1. isolated system of one neutral chromium atom and one neutral iodine atom, ΔE = E_pair − ΣE_atom, lowest electronic state identified: scalar-relativistic LDA (remark: not checked against measurements) interaction potential at an internuclear distance of 1.3 Å 47.14 eV, interaction potential at an internuclear distance of 1.4 Å 30.86 eV, interaction potential at an internuclear distance of 1.5 Å 19.56 eV, interaction potential at an internuclear distance of 1.6 Å 11.78 eV, interaction potential at an internuclear distance of 1.8 Å 2.838 eV, interaction potential at an internuclear distance of 2 Å -1.220 eV
2. isolated system of one neutral magnesium atom and one neutral manganese atom, ΔE = E_pair − ΣE_atom, lowest electronic state identified: scalar-relativistic LDA (remark: not checked against measurements) interaction potential at an internuclear distance of 1.6 Å 5.266 eV, interaction potential at an internuclear distance of 1.8 Å 2.757 eV, interaction potential at an internuclear distance of 2 Å 1.272 eV, interaction potential at an internuclear distance of 2.2 Å 0.439 eV, interaction potential at an internuclear distance of 2.4 Å 0.068 eV, interaction potential at an internuclear distance of 2.6 Å -0.212 eV
3. isolated system of one neutral neon atom and one neutral antimony atom, ΔE = E_pair − ΣE_atom, lowest electronic state identified: scalar-relativistic LDA (remark: not checked against measurements) interaction potential at an internuclear distance of 0.5 Å 993.4 eV, interaction potential at an internuclear distance of 0.6 Å 563.7 eV, interaction potential at an internuclear distance of 0.7 Å 342.8 eV, interaction potential at an internuclear distance of 0.8 Å 219.0 eV, interaction potential at an internuclear distance of 0.9 Å 140.1 eV, interaction potential at an internuclear distance of 1 Å 87.42 eV
4. isolated system of one neutral hydrogen atom and one neutral lanthanum atom, ΔE = E_pair − ΣE_atom, lowest electronic state identified: scalar-relativistic r²SCAN (remark: not checked against measurements; r2SCAN's free La atom has a configuration that isn't the lowest in CCSD(T)) interaction potential at an internuclear distance of 1.6 Å -1.633 eV